Calculated properties

We ran r²SCAN+U on monoclinic CuCr<sub>4</sub>O<sub>12</sub> [C2] and found that its spin polarization of the current is 100 %.
We ran r2SCAN on Cs2AcIO6 [R-3m] and found that its n(I 5p) per atom summed over filled states is 1.4, its VBM-referenced center of mass of the occupied I 5p partial DOS is -5.64 eV, its n(O 2p) per atom summed over filled states is 4.9 and its VBM-referenced center of mass of the occupied O 2p partial DOS is -1.95 eV.
We ran r²SCAN+rVV10 on monoclinic C<sub>9</sub>H<sub>8</sub>ClCoN<sub>3</sub>O<sub>3</sub> [Cc] and found that its ΔE<sub>f</sub> is -0.35 eV per atom.
When monoclinic La<sub>2</sub>Y<sub>3</sub>Sc [C2/c] is calculated with r2SCAN, the theoretical band gap is 0.00 eV.
We ran r2SCAN on cubic MgZrCuAg [F-43m] and found that its reflectivity for light of wavelength 450 nm is 44 %, its reflectivity for light of wavelength 550 nm is 51 %, its reflectivity for light of wavelength 633 nm is 46 % and its reflectivity for light of wavelength 650 nm is 46 %.
We ran r²SCAN+U on LiCaMnF6 [C2/c] and found that its μ_Mn is 3.27 μ_B.
When Cu2CoF6 [Cc] is calculated with r²SCAN+U, the shear modulus μ is 23.1 GPa, the modulus of elasticity in tension is 61.3 GPa, the Poisson's coefficient ν is 0.33, the calculated density is 4.70 g/cc, the bulk modulus is 49.5 GPa and the universal anisotropy is 2.1.
We ran r2SCAN on trigonal Ag<sub>7</sub>Al<sub>2</sub> [P-3m1] and found that its imaginary part of the interband dielectric function at 3 eV is 9.4 and its imaginary part of the interband dielectric function at 5 eV is 3.5.